Simulation summary

Compound  Symmetry  Functional  Remark  Formation energy [eV per atom]  experiment
Fe4PdMn4 intermetallic  I4/mmm  DFT-PBEsol  doubtful  0.07  -
tungsten molybdenum sulfide WMoS4  P-6m2  PET-OMAD-S (machine-learned potential)  doubtful: it includes the strain energy of another functional's geometry  -0.94  -
strontium lead tin oxide Sr2PbSnO  P4/mmm  MACE-MPA-0+D3(BJ) (machine-learned potential)  -  -1.32  -
Br2Cl4STl2  I4/mmm  DFT-r2SCAN  -  -0.64  -
TiWNiCu intermetallic  Pm  DFT-HSE06  doubtful: it includes the strain energy of another functional's geometry  0.03  -
strontium magnesium tin antimonide Sr4Mg4SnSb3  Pm  DFT-PBEsol  -  -0.68  -
Cd3MgSeTe3  R3m  PET-OMAD-S (machine-learned potential)  -  -0.56  -
barium manganese bismuth oxide Ba3MnBi2O9  P-3m1  DFT-r2SCAN  -  -2.15  -
plutonium iodide PuI3  P6_3/m  SCAN+rVV10  doubtful: it includes the strain energy of another functional's geometry  -1.46  PuI3 (Cmcm): formation enthalpy = -579.9 kJ/mol
F2H4NiO2  C2/m  RPA@r²SCAN  -  -1.40  -
O5Sb2  Cmmm  DFT-PBEsol  -  -1.18  O5Sb2 (C2/c): formation enthalpy = -971.9 kJ/mol (298 K)
Ti3MoCo2Si3  Amm2  mBEEF  doubtful: it includes the strain energy of another functional's geometry  -0.68  -